| Compound | Symmetry | Method | Remark | Compression modulus [GPa] |
|---|---|---|---|---|
| Y₂TaNbN₄O₂ | C2 | r2SCAN meta-GGA | - | 204 |
| Ga₅AlP₄As₂ | Pm | GFN1-xTB (tight binding) | - | 65 |
| Ni₈ZnSi₂ | Immm | MACE-MPA-0 (machine-learned potential) | - | 178 |
| Pd₄Au₄Bi | I4/mmm | DFT (PBEsol) | - | 166 |
| W₂Mo₂Ru₁₀AgIr | Imm2 | DFT (PBEsol) | - | 320 |
| ordered InP₀.₇₅As₀.₂₅ | I2₁2₁2₁ | GFN1-xTB (tight binding) | - | 63 |
| Ag₂GeTe₃ | Imm2 | DFT (PBEsol) | - | 49 |
| In3NAsSb | Cm | DFT (PBEsol) | - | 64 |
| Be₂Zn₄TeSe₅ | Cm | PET-OMAD-S+D3(BJ) (machine-learned potential) | - | 68 |
| TiNi₅ | F-43m | SevenNet-l3i5 (machine-learned potential) | - | 228 |
| AtCl₃ | Cmc2₁ | r2SCAN+D3(BJ) | doubtful: it relaxed to a cell whose proportions differ from the given one's by over 8% | 12 |
| HfTi₃V₂Si₄Ge₂ | Pmm2 | DFT (PBEsol) | - | 145 |